rev-vdW-DF2 gives the reaction of adsorbed MoF6 with adsorbed BH2 to form adsorbed MoF5 and BH2F on Mo(111) (remark: this method puts whole depositions too far uphill) a ΔE_rxn (species adsorbed separately) of -1.75 eV.

rev-vdW-DF2//r2SCAN+rVV10 predicts that the reaction GaCl2* + H* → GaCl* + HCl(g) (elimination from an adsorbed fragment; the group's Cl leaves with the other site's H) at two bonded surface atoms (In-H and N-GaCl2) on otherwise clean InN(10-10) surface (1.61 nm² cell) (remark: not checked against measurements; the surface rearranged as it relaxed) has an energy change of reaction, final state = separated products of 1.04 eV.

RPBE//rev-vdW-DF2 gives the reaction Ni(tmeda)Cl* → NiCl* + tmeda* on Al-terminated Ni2Al3(10-11) (tmeda: tetramethylethylenediamine) (remark: this method puts whole depositions too far uphill) a ΔE_rxn (species adsorbed separately) of 0.17 eV.

rev-vdW-DF2 gives the Rh(100) surface reaction between an adsorbed hfac ligand and NH3* that produces H(hfac)* and NH2* (Hhfac: hexafluoroacetylacetone (enol), hfac: hexafluoroacetylacetonate) (remark: not checked against measurements) a ΔE_rxn (species adsorbed separately) of -0.18 eV.

rev-vdW-DF2 predicts that the reaction SiH3CH3* → SiH2CH3* + H* on Si-terminated tetragonal MoSi2(112) precovered with 2.4 (CH3)3CN per nm² (1.65 nm² cell) (remark: not checked against measurements) has a ΔE_rxn (species adsorbed separately) of -0.63 eV.

r2SCAN+rVV10//rev-vdW-DF2 gives the reaction Ni(CO)* → Ni* + CO* on Si-terminated NiSi2(111) precovered with 15.6 Ni per nm² (1.15 nm² cell) (remark: this method puts whole depositions too far uphill) a ΔE_rxn (species adsorbed separately) of 0.28 eV.

r2SCAN+rVV10 gives the reaction Sn-O-H* + ZrCl4 → Sn-O-ZrCl3* + HCl (next cycle's ligand exchange; following O-H* + SnCl4 → O-SnCl3* + HCl and then O-SnCl3* + H2O → O-SnCl2(OH)* + HCl and then O-SnCl2(OH)* + H2O → O-SnCl(OH)2* + HCl and then O-SnCl(OH)2* + H2O → O-Sn(OH)3* + HCl; the grafted Sn is bonded to one O and one OH of the surface) on α-cristobalite SiO2(101) with a single-silanol surface concentration of 4.9 × 10¹⁴ cm⁻² (1.63 nm² cell) (remark: not checked against measurements; the starting surface has a lower form) a reaction energy with reactants and products at infinite separation of -0.35 eV, a reaction energy from separated reactants to separated products at the most favorable site found of -0.59 eV, a pre-desorption reaction energy E_rxn (vs. separated reactants) of -0.76 eV and an energy required to desorb the gaseous product of 0.42 eV.

r2SCAN+rVV10 predicts that the etch step (*N)2SiF2 + HF(g) → (*N)SiF3 + *NH (HF breaking the Si-N back bond; once the site has reacted with 1 HF) on (10-10) face of beta-Si3N4 carrying 4.5 NH2 and 4.5 NH groups per square nanometer (1.32 nm² cell) (remark: not checked against measurements; other bonds change too) has a reaction energy from separated reactants to product at the most favorable site found of -1.26 eV.

RPBE//rev-vdW-DF2 gives the reaction Al(Me-amd)Cl2* → AlCl2* + Me-amd* on Al/Cu-terminated η2-CuAl(001) (axes b < c < a) (Me-amd: N,N'-dimethylacetamidinate) (remark: this method puts whole depositions too far uphill) a ΔE_rxn (species adsorbed separately) of -0.04 eV.

rev-vdW-DF2 gives MoOI4_ads → MoI4_ads + O_ads on silicon-terminated Mo5Si3(110) (remark: this method puts whole depositions too far uphill) a ΔE_rxn (species adsorbed separately) of -0.27 eV.

HSE06-D3(BJ)//r2SCAN+rVV10 with a CCSD(T) cluster correction gives the etch step (*Si)2(*SiH)Si(NH2) + HBr(g) → (*Si)2(*SiH)SiBr + NH3(g) (HBr replacing NH2) on (100) face of silicon in the 2×1 reconstruction, with each dimer passivated by one NH2 and one H and NH2 confined to one side of the row (1.18 nm² cell) (remark: not checked against measurements) a ΔE_rxn with reactants and products at infinite separation of -0.81 eV, an energy change on forming the adsorbed products from the separated reactants of -1.03 eV and an E_des of the gaseous product of 0.22 eV.

r2SCAN+rVV10 predicts that the reaction Y-O + HCl → Y-Cl + H-O of one molecule with one Y-O bond in amorphous phase of Y2O3 (mean over 3 typical bonds) (remark: this method missed its lab check on reaction energies; a learned potential made the glass; the search is unsure in glasses with a metal; at some sites the attacked bond doesn't fully break; at some sites it includes a lasting rearrangement of the glass) has a reaction energy ΔE referenced to the isolated molecule and the bare glass, negative if favorable of -0.51 eV.

RPBE//rev-vdW-DF2 gives cyclo[C(CH2CH3)(O)CHCCHCH]* + * → cyclo[C(CH2CH3)(O)CHCCCH]* + H* over Ir(100) (remark: not checked against measurements) a ΔE_rxn (species adsorbed separately) of -0.05 eV.

RPBE//r2SCAN+rVV10 gives the etch step (*Si)2SiCl2 + H(g) → (*Si)SiHCl2 + *Si• (H• breaking the Si-Si back bond; once the site has reacted with 1 Cl2) on Si0.5Ge0.5(100)-(2×1), with one Cl on each dimer atom (at a site with one Si that starts bonded to Cl at 2.04, Cl at 2.06, Si at 2.33 and Si at 2.33 Å, whose 2.33 Å bond breaks, 1.22 nm² cell) (remark: not checked against measurements; includes the strain of a crowded layer; one random arrangement of the alloy) an energy change on forming the product from the separated reactants of -1.81 eV.

rev-vdW-DF2 predicts that the reaction ZrF2* + H* → ZrF* + HF* on Si-terminated ZrSi2(021) (axes c < a < b) (remark: this method puts whole depositions too far uphill) has a ΔE_rxn (species adsorbed separately) of 1.84 eV.

r2SCAN+rVV10 gives the etch step *RuO2 + *Cl → RuO2Cl(g) (the Ru is an adatom, and takes Cl from the terrace) on Ru(10-10) with 1.1×10¹⁴ Cl/cm² on its terrace (0.92 nm² cell) (remark: not checked against measurements; r2SCAN+rVV10's magnetism here may be an artefact; the open-shell product is less sure) a reaction energy with the separated products as the final state of 7.20 eV and an energy change on desorption of the gaseous product of 6.74 eV.

optB88-vdW//rev-vdW-DF2 predicts that cleavage of Si2H6* to 2 SiH3* on Si-terminated NbSi2(10-12) at 7.8 CH3 nm⁻² precoverage (1.53 nm² cell) (remark: not checked against measurements; the surface itself rearranges; an adsorbed state may be short-lived; it may split as it lands; the layer rearranges into a higher form than its reference, and a lower one may exist; may include a further rebuilding of the surface) has a ΔE_rxn (species adsorbed separately) of -0.17 eV.

optB88-vdW//rev-vdW-DF2 predicts that the CH3CHCH2* → CH2CHCH2* + H* elementary reaction on Si-terminated PtSi ((011) facet, axes b < a < c) with an Si precoverage of 15.8 per nm² (1.58 nm² cell) (remark: not checked against measurements; the surface itself rearranges; the layer rearranges into a lower form than its reference; an adsorbed state may be short-lived; the search may have missed a lower arrangement of the layer) has a ΔE_rxn (species adsorbed separately) of 0.08 eV.

optB88-vdW//rev-vdW-DF2 gives the reaction SiHCl3* → SiCl3* + H* on Si-terminated TaSi2(10-12) precovered with 7.9 Si per nm² (1.53 nm² cell) (remark: not checked against measurements) a ΔE_rxn (species adsorbed separately) of -0.05 eV.

r2SCAN+rVV10 gives the reaction Se-Se + H2O → Se-OH + H-Se of one molecule with one Se-Se bond in amorphous phase of As2Se3 (at one 2.37 Å bond picked as typical, with the attacked Se bonded to 1 Se and 1 As, and the leaving Se to 1 Se and 1 As at an angle of 101° to the bond) (remark: this method missed its lab check on reaction energies; a learned potential made the glass) a reaction energy ΔE referenced to the isolated molecule and the bare glass, negative if favorable of 1.10 eV.

optB88-vdW//rev-vdW-DF2 predicts that the decomposition of chemisorbed or physisorbed HfF2 to surface-bound HfF and F on Hf/N-terminated HfN(100) (remark: this method puts whole depositions too far uphill) has a ΔE_rxn (species adsorbed separately) of 0.97 eV.

RPBE//rev-vdW-DF2 predicts that the reaction CH3CH2OH* → CH3CHOH* + H* on Pt(111) (remark: not checked against measurements) has a ΔE_rxn (species adsorbed separately) of -0.12 eV.

rev-vdW-DF2 predicts that dissociation of adsorbed Al(CH3)Cl into adsorbed AlCl and CH3 on the Al-terminated (110) surface of D0₂₃ ZrAl3 (remark: this method puts whole depositions too far uphill) has a ΔE_rxn (species adsorbed separately) of 0.43 eV.

rev-vdW-DF2//r2SCAN+rVV10 gives the reaction O-H* + (O)2SiH(NMe2)* → (O)3SiH* + HNMe2 (later ligand exchange; following O-H* + SiH(NMe2)3 → O-SiH(NMe2)2* + HNMe2 and then O-H* + O-SiH(NMe2)2* → (O)2SiH(NMe2)* + HNMe2; the grafted Si is bonded to two O of the surface) on α-Al2O3(0001) hydroxylated to 15.3 bridging OH/nm² (1.37 nm² cell) (remark: not checked against measurements) an energy of reaction including desorption of the gaseous product of 0.44 eV.

ωB97M-V//r2SCAN+rVV10 gives the etch step COF2(g) → COF (on 1 Ni and 1 O) + F (on 2 Ni), with the surface's Ni-O parted (COF2 breaking its C-F bond) on clean (100) surface of NiO (1.38 nm² cell) (remark: not checked against measurements; no Hubbard U) an energy of the product relative to the separated reactants of -0.32 eV.

r2SCAN+rVV10//rev-vdW-DF2 gives the splitting of adsorbed AlH(CH3)2 into adsorbed Al(CH3)2 and one hydrogen adatom on the Al-terminated (001) face of theta-phase CuAl2 precovered with iodine at an areal density of 6.8 atoms/nm² (1.46 nm² cell) (remark: this method puts whole depositions too far uphill; the surface itself rearranges; an adsorbed state may be short-lived) a ΔE_rxn (species adsorbed separately) of -0.58 eV.

r2SCAN on r2SCAN+rVV10 geometries predicts that the reaction Si-O + HF → Si-F + H-O of one molecule with one Si-O bond in amorphous phase of CaMgSi2O6 (lowest found in a search over such bonds) (remark: the same calculation in r2SCAN+rVV10 missed its lab check on reaction energies; a learned potential made the glass; the search is unsure in glasses with a metal) has a reaction energy ΔE referenced to the isolated molecule and the bare glass, negative if favorable of -1.26 eV.

ωB97M-V//r2SCAN+rVV10 gives the reaction H* + H* → H2(g) (recombinative desorption) at two bonded surface atoms (Ga-H and Sb-H) on otherwise clean GaSb(110) surface (1.58 nm² cell) (remark: not checked against measurements) an energy change of reaction, final state = separated products of 0.08 eV, a reaction energy with products still adsorbed of -0.03 eV and a ΔE_des of the gaseous product of 0.11 eV.

rev-vdW-DF2 predicts that the decomposition of chemisorbed or physisorbed RuHF4 to surface-bound RuF4 and H on Al/Ru-terminated RuAl(110) (remark: this method puts whole depositions too far uphill) has a ΔE_rxn (species adsorbed separately) of -0.72 eV.

RPBE//rev-vdW-DF2 gives the reaction SiH2Cl2* → SiHCl2* + H* on Si-terminated MnP-type RhSi(011) (axes b < a < c) precovered with 4.4 PF3 per nm² (1.58 nm² cell) (remark: not checked against measurements) a ΔE_rxn (species adsorbed separately) of 1.29 eV.

optB88-vdW//rev-vdW-DF2 gives the decomposition of chemisorbed or physisorbed CH3I to surface-bound CH3 and I on Co/Si-terminated CoSi2(110) (remark: not checked against measurements) a ΔE_rxn (species adsorbed separately) of -1.14 eV.

r2SCAN on r2SCAN+rVV10 geometries predicts that the reaction Si-O + H2S → Si-SH + H-O of one molecule with one Si-O bond in amorphous phase of La2Si2O7 (at one 1.66 Å bond picked as typical, with the attacked Si bonded to 4 O, and the leaving O to 2 Si at an angle of 118° to the bond) (remark: the same calculation in r2SCAN+rVV10 missed its lab check on reaction energies; a learned potential made the glass; other bonds change too; the search is unsure in glasses with a metal) has a reaction energy ΔE referenced to the isolated molecule and the bare glass, negative if favorable of 2.11 eV.